First-principles data

When W₂NiP₃ in C2/m (relaxed using the r2SCAN functional, b the shortest axis and a the longest) is calculated with HSE, the vF (Fermi-surface average) is 4.42 ×10⁵ m/s.

When the HN(CH₃)₂* → CH₃NHCH₂* + H* step on the Ni-terminated δ-Ni₂Si(100) slab (axes b < a < c) is calculated with RPBE//rev-vdW-DF2 (remark: not checked against measurements), the reaction energy with each species adsorbed separately is 0.66 eV.

We ran r²SCAN on r²SCAN+rVV10 geometries on the reaction Si-N + H2 → Si-H + H-N of one molecule with one Si-N bond in amorphous SiOCN with 11 at.% H (Si₄₀O₄₀N₁₈C₁₀H₁₄ model) (one representative bond, length 1.71 Å, reacting Si center with 1 O and 3 N neighbors, departing N with 3 Si at 117° and 135° relative to the bond) (remark: barely checked against measurements; the glass is a bond-switching model; probably about 0.2 eV too low, to judge by coupled cluster on molecules; the attacked bond doesn't fully break; a higher saddle may lie on the way) and found that its ETS (vs. free gas + empty glass) is 2.83 eV and its activation energy relative to the molecule's lowest-energy state next to the bond is 1.24 eV.

We ran r²SCAN-D4/SMD//B3LYP-D4 on the scission of the Si-N bond of Si(NH₂)₃-NH₂ (a Si3N4 model cluster) by H₂F₃⁻ in aqueous solution (associative attack at 1 molar etchant, with 3 more water molecules included explicitly) (remark: this method missed its lab check; ωB97M-V's Si-N barriers are far below those from measured etch rates) and found that its activation free energy at 25 °C (largest rise from the reactants or any earlier minimum) is 23.9 kJ mol⁻¹ and its decadic logarithm of the Eyring–Polanyi rate per bond in s⁻¹ at 25 °C with etchant at 1 mol dm⁻³ is 8.6.

We ran r²SCAN+rVV10 on a free-standing (111) film of 4 cation layers cut from cubic P-43m HfO2 (bare, held to its symmetry) (remark: not checked against measurements; keeps its phase only while its symmetry is held; the k-mesh can miss a band edge) and found that its ionization potential (IP) at the face with the higher vacuum level is 7.08 eV, its ionisation potential referenced to the lower of the two faces' vacuum levels is 7.03 eV, its electron affinity Eea of the termination with the higher vacuum energy is 2.58 eV, its electron affinity relative to the lower of the film's two vacuum levels is 2.54 eV and its computed band gap Eg (counting any surface states) is 4.5 eV.

We ran transition-state theory on HSE06-D3(BJ)//r²SCAN+rVV10 on the reaction Ru(EtCp)* + H2 → RuH* + EtCpH on methylated amorphous SiO2 (a model of SiOCH), with 2.8 Si-CH3 and 1.4 OH per nm², carrying the product of O-H* + Ru(EtCp)2 → O-Ru(EtCp)* + EtCpH (1.45 nm² surface unit cell, gas-phase pressure of 10 Pa) (remark: not checked against measurements; a lower path may exist; a spin crossing wasn't calculated; one patch of a glass that a learned potential made; the precursor's own reaction is doubtful; the slab may have a lower form) and found that its Arrhenius activation energy Ea with the adsorbed state as initial state, T = 250 °C is 1.86 eV, its log10 of the rate constant from the adsorbed state in s⁻¹ at 250 °C is -4.6, its base-10 logarithm of the reverse rate coefficient in s⁻¹ at 250 °C is 12.8 and its log10(forward TOF / s⁻¹) at 250 °C, without the back reaction is -10.5.

When Sn in place of one Ir atom in the top plane of the stepped Ir(211) surface is calculated with rev-vdW-DF2, the height h of Sn above the top atoms of the bare surface is 0.40 Å, the Sn displacement from the ideal lattice site is 0.42 Å, the distance from the tin atom to its nearest iridium neighbor is 2.83 Å, the Bader charge of the tin atom is 0.65 e and the largest host-lattice atomic displacement u_max is 0.08 Å.

When the gas-phase protolysis SiCl4 + H2O → SiCl3OH + HCl is calculated with ωB97X-D3(BJ), the R_Si–Cl (reacting bond in reactant 1) is 2.02 Å, the Si–Cl Mayer bond order in the first reactant (reacting bond) is 1.25, the atomic charge of Si in the first reactant from Hirshfeld population analysis is 0.34 e, the reacting H-O bond distance in reactant 2 is 0.96 Å and the Mayer bond index for the H-O bond that reacts in the second reactant is 1.00.

We ran HSE on Pd in an interstitial position in B-tantalum pentoxide in C2/c (remark: a lower state may be missing; this method missed its lab check on levels) and found that its ZPL for capture of a valence-band hole (initial charge state +1) is 2.65 eV, its lattice relaxation energy for hole capture by the +1 charge state is 1.42 eV, its average phonon energy for hole capture in charge state +1 is 50 meV, its Huang–Rhys factor S (lower bound, hole capture, q = +1) is 28.2, its classical barrier ΔEb for non-radiative hole capture in the +1 charge state is 0.27 eV and its luminescence band maximum for radiative capture of a hole by the defect with charge +1 is 1.23 eV.

When Si–Cl bond cleavage in SiCl₂(OH)-Cl by F⁻ in aqueous solution (associative attack at 1 molar etchant, with 3 more water molecules included explicitly) is calculated with ωB97M-V/C-PCM//B3LYP-D4 (remark: this method missed its lab check), the G_rel of the reactant complex (RC) at 25 °C, with the infinitely separated reactants set to zero is -1.1 kJ mol⁻¹, the ΔG_TS1 relative to the sum of the isolated reactants (Si–F bond making, T = 25 °C) is 29.5 kJ mol⁻¹, the Gibbs free energy of the intermediate (adduct) relative to the separated reactants at 25 °C is -53.4 kJ mol⁻¹, the ΔG of TS2 vs. separated reactants (Si–Cl cleavage, 25 °C) is -47.9 kJ mol⁻¹ and the Gibbs free energy change from the separated reactants to the product complex at 25 °C is -82.3 kJ mol⁻¹.

When Ti-N cleavage by F⁻(aq) in Ti(OH)₃-NHTi(OH)₃ (oxidized Ti nitride surface, cluster model) (3 additional explicit water molecules, 1 M etchant, pathway in which the metal first binds the incoming group) is calculated with B3LYP-D4/C-PCM (remark: this method missed its lab check; the metal has fewer neighbors than in many solids, so may react far more easily than its film; the metal may hold too few waters; ωB97M-V's barriers on metals are below measured ones; forms with a further bridge, which can be much lower, were left out), the Gibbs energy change at 25 °C on going from the structure at the foot of the ωB97M-V barrier to the one at its top is 25.4 kJ mol⁻¹.

When the Σ33 (441)[1-10] symmetric tilt grain boundary in CsCl-type NiAl is calculated with r²SCAN, the minimum Al-Al distance is 2.57 Å, the minimum Al-Ni distance is 2.27 Å and the minimum Ni-Ni distance is 2.31 Å.